DFT results

Ba4Cu3Ag3 (P2/m), 1 + 1 superlattice by r2SCAN => average distance from Cu to its 3 nearest neighbors 2.856 Å, average distance from Ag to its 3 nearest neighbors 2.966 Å
CuAuS<sub>2</sub>F<sub>2</sub> (No. 13), (2,2) superlattice by r2SCAN+D3(BJ) => average distance from Cu to its 3 nearest neighbors 1.957 Å, average distance from Au to its 3 nearest neighbors 2.431 Å